When the polar Pca2₁ phase of ZrO₂ with 6.25 cat.% Ga and F on 3.12% of anion sites (cell and ions relaxed to zero stress, single Zr₃₀Ga₂O₆₂F₂ SQS cell, single-domain state, 1 along the long axis, 3 along P measured from the fluorite phase) is calculated with DFT (PBEsol) (remark: not checked against measurements), the d33 is -2.2 pm/V, the d31 is -4.4 pm/V, the d32 is -2.8 pm/V, the d15 is -6.3 pm/V, the d24 is 11.6 pm/V and the clamped-film piezoelectric coefficient d33,f along c is -4.37 pm/V.
We ran r2SCAN+rVV10 on the polar Pca2₁ phase of ZrO₂ with 9.38 cat.% Ni and compensating vacancies on 4.69% of O sites (cell and ions relaxed to zero stress, single Zr₂₉Ni₃O₆₁ SQS cell, single-domain state, 1 along the long axis, 3 along P measured from the fluorite phase) (remark: not checked against measurements) and found that its d33 is -1.2 pm/V, its d31 is 5.6 pm/V, its d32 is -4.9 pm/V, its d15 is 4.0 pm/V, its d24 is 18.2 pm/V and its clamped-film piezoelectric coefficient d33,f along c is -1.65 pm/V.
When wurtzite Al₀.₇₅Sc₀.₂₅N with 2.08% Mg and 2.08% Zr on the cation sublattice (zero stress, one Al₃₄Sc₁₂ZrMgN₄₈ special quasirandom structure (SQS), single-domain) is calculated with DFT (PBEsol) (remark: the same calculation in r2SCAN+rVV10 missed its lab check), the d33 is 19.6 pm/V, the d31 is -7.2 pm/V, the d15 is -3.0 pm/V and the clamped-film piezoelectric coefficient d33,f along c is 11.06 pm/V.
When wurtzite GaN with 4.17% Mg and 4.17% Ge on the cation sublattice (zero stress, one Ga₄₄Mg₂Ge₂N₄₈ special quasirandom structure (SQS), single-domain) is calculated with HSE06 hybrid DFT (remark: the same calculation in r2SCAN+rVV10 missed its lab check), the d33 is 2.7 pm/V, the d31 is -1.4 pm/V, the d15 is -3.0 pm/V and the clamped-film piezoelectric coefficient d33,f along c is 2.03 pm/V.
We ran DFT (PBEsol) on ZrO₂ in the polar orthorhombic Pca2_1 structure with Gd replacing 6.25% and Ti replacing 3.12% of the cations, charge-balanced by vacancies on 1.56% of the O sites (cell and ions relaxed to zero stress, single Zr₂₉Gd₂TiO₆₃ SQS cell, single-domain state, 1 along the long axis, 3 along P measured from the fluorite phase) (remark: not checked against measurements; uncertain, as one strain is very soft) and found that its d33 is -2.0 pm/V, its d31 is -2.4 pm/V, its d32 is -3.0 pm/V, its d15 is -2.6 pm/V and its d24 is 11.4 pm/V.
When wurtzite GaN with 12.5% Ca and 12.5% Hf on the cation sublattice (zero stress, one Ga₃₆Ca₆Hf₆N₄₈ special quasirandom structure (SQS), single-domain) is calculated with DFT (PBEsol) (remark: the same calculation in r2SCAN+rVV10 missed its lab check), the d33 is 8.9 pm/V, the d31 is -3.7 pm/V, the d15 is -3.8 pm/V and the clamped-film piezoelectric coefficient d33,f along c is 5.62 pm/V.
We ran HSE06 hybrid DFT on wurtzite Zn0.67Mg0.33O with In on 8.33% of the cation sites and compensating vacancies on 4.17% of the cation sites (stress-free, one quasi-random Zn26Mg16In4O48 cell, single domain) (remark: the same calculation in r2SCAN+rVV10 missed its lab check) and found that its d33 is 46.5 pm/V, its d31 is -15.2 pm/V, its d15 is -6.9 pm/V and its clamped-film piezoelectric coefficient d33,f along c is 21.12 pm/V.
When polar orthorhombic (Pca21) Hf0.5Zr0.5O2 with Y on 12.5% of the cation sites, Ti on 6.25% of the cation sites and compensating vacancies on 3.12% of the O sites (stress-free, one quasi-random Hf13Zr13Y4Ti2O62 cell, single domain, axis 1 the long one and 3 along the polarization as counted from fluorite) is calculated with r2SCAN meta-GGA (remark: not checked against measurements), the d33 is -0.8 pm/V, the d31 is -1.7 pm/V, the d32 is -0.9 pm/V, the d15 is -0.3 pm/V, the d24 is 10.7 pm/V and the clamped-film piezoelectric coefficient d33,f along c is -1.50 pm/V.
When wurtzite GaN with Li on 12.5% of the cation sites and Nb on 12.5% of the cation sites (stress-free, one quasi-random Ga36Li6Nb6N48 cell, single domain) is calculated with r2SCAN meta-GGA (remark: the same calculation in r2SCAN+rVV10 missed its lab check; the gap is narrow, which makes responses unsure; functionals disagree widely), the d33 is -1.4 pm/V and the clamped-film piezoelectric coefficient d33,f along c is -2.16 pm/V.
We ran DFT-LDA on ZrO₂ in the polar orthorhombic Pca2_1 structure with Y replacing 6.25% and Si replacing 3.12% of the cations, charge-balanced by vacancies on 1.56% of the O sites (cell and ions relaxed to zero stress, single Zr₂₉Y₂SiO₆₃ SQS cell, single-domain state, 1 along the long axis, 3 along P measured from the fluorite phase) (remark: not checked against measurements; functionals disagree widely) and found that its d33 is -1.9 pm/V and its clamped-film piezoelectric coefficient d33,f along c is -2.37 pm/V.
When wurtzite Al₀.₇₅Sc₀.₂₅N with 8.33% Mg and 8.33% Zr on the cation sublattice (zero stress, one Al₂₈Sc₁₂Zr₄Mg₄N₄₈ special quasirandom structure (SQS), single-domain) is calculated with r2SCAN meta-GGA (remark: the same calculation in r2SCAN+rVV10 missed its lab check), the d33 is 26.4 pm/V, the d31 is -9.5 pm/V, the d15 is -2.5 pm/V and the clamped-film piezoelectric coefficient d33,f along c is 13.63 pm/V.
We ran HSE06 hybrid DFT on polar orthorhombic (Pca21) Hf0.75Zr0.25O2 with Ga on 6.25% of the cation sites and compensating vacancies on 1.56% of the O sites (stress-free, one quasi-random Hf23Zr7Ga2O63 cell, single domain, axis 1 the long one and 3 along the polarization as counted from fluorite) (remark: not checked against measurements) and found that its d33 is -1.2 pm/V, its d31 is -5.8 pm/V, its d32 is -1.9 pm/V, its d15 is -6.1 pm/V, its d24 is 8.6 pm/V and its clamped-film piezoelectric coefficient d33,f along c is -3.07 pm/V.
When wurtzite GaN with Be on 4.17% of the cation sites and Sn on 4.17% of the cation sites (stress-free, one quasi-random Ga44Be2Sn2N48 cell, single domain) is calculated with r2SCAN+rVV10 (remark: this method missed its lab check), the d33 is 2.7 pm/V, the d31 is -1.4 pm/V, the d15 is -3.2 pm/V and the clamped-film piezoelectric coefficient d33,f along c is 2.02 pm/V.
We ran HSE06 hybrid DFT on wurtzite-structure AlN with an overall cation-site B fraction of 16.7% and the dopants filling adjacent cation layers along c in turn (monodomain state, Al₄₀B₈N₄₈ cell at its equilibrium lattice parameters) (remark: the same calculation in r2SCAN+rVV10 missed its lab check) and found that its d33 is 5.3 pm/V, its d31 is -2.1 pm/V, its d15 is -2.9 pm/V and its clamped-film piezoelectric coefficient d33,f along c is 4.13 pm/V.
When the polar Pca2₁ phase of HfO₂ with 6.25 cat.% Eu and compensating vacancies on 1.56% of O sites (cell and ions relaxed to zero stress, single Hf₃₀Eu₂O₆₃ SQS cell, single-domain state, 1 along the long axis, 3 along P measured from the fluorite phase) is calculated with r2SCAN+rVV10 (remark: not checked against measurements), the d33 is -2.4 pm/V, the d31 is -2.2 pm/V, the d32 is -2.2 pm/V, the d15 is -2.5 pm/V, the d24 is 6.5 pm/V and the clamped-film piezoelectric coefficient d33,f along c is -3.83 pm/V.
We ran DFT-LDA on polar orthorhombic (Pca21) HfO2 with Gd on 6.25% of the cation sites, Ti on 3.12% of the cation sites and compensating vacancies on 1.56% of the O sites (stress-free, one quasi-random Hf29Gd2TiO63 cell, single domain, axis 1 the long one and 3 along the polarization as counted from fluorite) (remark: not checked against measurements) and found that its d33 is -2.1 pm/V, its d31 is -1.0 pm/V, its d32 is -1.8 pm/V, its d15 is -0.8 pm/V, its d24 is 9.2 pm/V and its clamped-film piezoelectric coefficient d33,f along c is -3.04 pm/V.
When polar orthorhombic (Pca21) HfO₂ with Ti on 3.12% of the cation sites (cell and ions relaxed to zero stress, single Hf₃₁TiO₆₄ SQS cell, single-domain state, 1 along the long axis, 3 along P measured from the fluorite phase) is calculated with r2SCAN meta-GGA (remark: not checked against measurements), the d33 is -1.7 pm/V, the d31 is -5.2 pm/V, the d32 is -1.9 pm/V, the d15 is -4.6 pm/V, the d24 is 6.4 pm/V and the clamped-film piezoelectric coefficient d33,f along c is -3.56 pm/V.
We ran r2SCAN+rVV10 on wurtzite Ga0.75Sc0.25N with O on 12.5% of the anion sites and compensating vacancies on 4.17% of the cation sites (stress-free, one quasi-random Ga34Sc12N42O6 cell, single domain) (remark: this method missed its lab check) and found that its d33 is 9.4 pm/V, its d31 is -3.5 pm/V, its d15 is -3.2 pm/V and its clamped-film piezoelectric coefficient d33,f along c is 6.32 pm/V.
When Pca21-phase HfO₂ with V on 12.5% and vacancies on 3.12% of the cation sites, the vacancies compensating the dopant charge (cell and ions relaxed to zero stress, single Hf₂₇V₄O₆₄ SQS cell, single-domain state, 1 along the long axis, 3 along P measured from the fluorite phase) is calculated with DFT-LDA (remark: not checked against measurements), the d33 is -2.9 pm/V, the d31 is -5.9 pm/V, the d32 is -1.7 pm/V, the d15 is -7.1 pm/V, the d24 is 10.5 pm/V and the clamped-film piezoelectric coefficient d33,f along c is -4.97 pm/V.
We ran DFT (PBEsol) on wurtzite GaN with Mg on 33.3% of the cation sites and Nb on 16.7% of the cation sites (stress-free, one quasi-random Ga24Mg16Nb8N48 cell, single domain) (remark: the same calculation in r2SCAN+rVV10 missed its lab check) and found that its d33 is 14.9 pm/V, its d31 is -5.2 pm/V, its d15 is -3.0 pm/V and its clamped-film piezoelectric coefficient d33,f along c is 9.55 pm/V.
When wurtzite AlN with Zn on 25% of the cation sites and Ge on 25% of the cation sites (stress-free, one quasi-random Al24Zn12Ge12N48 cell, single domain) is calculated with r2SCAN meta-GGA (remark: the same calculation in r2SCAN+rVV10 missed its lab check), the d33 is 3.2 pm/V, the d31 is -1.5 pm/V, the d15 is -3.0 pm/V and the clamped-film piezoelectric coefficient d33,f along c is 2.39 pm/V.
We ran r2SCAN+rVV10 on wurtzite GaN with Sc on 29.2% of the cation sites (stress-free, one quasi-random Ga34Sc14N48 cell, single domain) (remark: this method missed its lab check) and found that its d33 is 10.0 pm/V, its d31 is -4.0 pm/V, its d15 is -3.4 pm/V and its clamped-film piezoelectric coefficient d33,f along c is 6.14 pm/V.
When the polar Pca2₁ phase of HfO₂ with 18.8 cat.% Cr and compensating vacancies on 4.69% of O sites (cell and ions relaxed to zero stress, single Hf₂₆Cr₆O₆₁ SQS cell, single-domain state, 1 along the long axis, 3 along P measured from the fluorite phase) is calculated with r2SCAN meta-GGA (remark: not checked against measurements; uncertain, as one strain is very soft), the d33 is -5.5 pm/V, the d31 is -2.6 pm/V, the d32 is -2.8 pm/V, the d15 is -8.9 pm/V and the d24 is 1.4 pm/V.
We ran DFT (PBEsol) on wurtzite Al₀.₇₅Sc₀.₂₅N with 4.17% Zn and 4.17% Hf on the cation sublattice (zero stress, one Al₃₂Sc₁₂Hf₂Zn₂N₄₈ special quasirandom structure (SQS), single-domain) (remark: the same calculation in r2SCAN+rVV10 missed its lab check) and found that its d33 is 22.4 pm/V, its d31 is -8.2 pm/V, its d15 is -3.2 pm/V and its clamped-film piezoelectric coefficient d33,f along c is 12.03 pm/V.